Sr2ScNbO6 (Amm2) by GGA-PBE → formation energy per atom -3.08 eV atom⁻¹